Computed values

Crystal; Symmetry; System; Method; Remark; Result
In4 S2 Se1 Te1; P1; -; HSE06+D3; -; calculated band gap 1.5 eV
gold trichloride (AuCl3); P21/c; -0.5% biaxial strain in the (001) plane; HSE06+D3; -; longest distance from Au to its first shell of neighbours 2.346 Å
sodium orthotantalate (Na3TaO4); I-42m; -; SCAN+rVV10; doubtful: it includes the strain energy of another functional's geometry; formation energy -2.5 eV/atom
ThSi2-type yttrium disilicide; -; +1% biaxial strain in the (110) plane, other dimensions held; GGA-PBEsol; -; "density of states within about 0.2 eV of the Fermi level 0.406 states/eV per atom; energy relative to the unstrained cell 2.509 meV/atom; mean in-plane stress, positive in tension 2.114 GPa"
Ba1 Bi4 O12 Sr1; C2/m; -1.6% biaxial strain in the (001) plane; r²SCAN; -; "energy relative to the unstrained cell 2.953 meV/atom; mean in-plane stress, positive in tension -1.591 GPa"
Al2 Co2 Rh1 Ru1 Ti2; P-4m2; -; PET-OMat-S (machine-learned potential); -; "elastic constant C44 108.2 GPa; Poisson's ratio (Hill average) 0.296; longitudinal speed of sound in a polycrystal 6.511 km/s; transverse speed of sound in a polycrystal 3.504 km/s; elastic Debye temperature 492.0 K"
Bi1 Cu1 Li2 S4; Pc; -; GGA-PBEsol; -; volume 22 Å³/atom
Cu1 Hf4 Rh1; Cmmm; -; r²SCAN; -; formation energy -0.4 eV/atom